{"compound": "Nb3TeCl7", "space_group": "#156", "method": "DFT-HSE06", "calculated band gap [eV]": 1.58}
{"compound": "high-k/metal gate stack of TaC over 2.1 nm HfO2 over 0.5 nm SiO2 with 3 N incorporated in the oxygen plane and 3 Ru in the contact plane", "method": "drift-diffusion with the PBEsol/HSE06 barrier", "threshold voltage [V]": 0.276}
{"compound": "Ge in FER-type silica with 2 Ge", "method": "PBE-D4", "binding of CH3CN [kJ/mol]": 62.9, "density [g/cm³]": 2.02, "largest sphere that passes [Å]": 3.9}
{"compound": "InPS4", "space_group": "#82", "system": "(100) face", "method": "r²SCAN+rVV10", "semilocal ionisation energy [eV]": 6.71, "semilocal electron affinity [eV]": 3.90}
{"compound": "AgBa", "space_group": "#62", "method": "DFT-PBEsol", "net magnetic moment [μB/atom]": 0.00}
{"compound": "Rh2BaB2", "space_group": "#139", "method": "DFT-PBEsol", "net magnetic moment [μB/atom]": 0.00}
{"compound": "AgLiI2", "space_group": "#166", "method": "r²SCAN+rVV10", "volume [Å³/atom]": 27.4}
{"compound": "Hf2Te", "space_group": "I4/mmm", "method": "r²SCAN+rVV10", "calculated band gap [eV]": 0.00}
{"compound": "Mg2Lu", "space_group": "#129", "method": "DFT-r2SCAN", "formation energy [eV/atom]": -0.03}
{"compound": "TaCu3TeSe2S", "space_group": "#8", "system": "(010) face", "method": "r²SCAN+rVV10", "semilocal electron affinity [eV]": 3.09, "semilocal ionisation energy [eV]": 4.64}
{"compound": "SnPm2I2", "space_group": "#166", "method": "vdW-DF3-opt2", "remark": "4f moments left out", "net magnetic moment [μB/atom]": 0.00}
{"compound": "Ga-doped Ge (10^20.3 cm⁻³) grown at 700 °C", "method": "HSE (25% exact exchange in Si, 33% in Ge) defect energies with mass action", "remark": "in holes, at the solubility limit", "log10 of the doping limit per cm³": 20.56}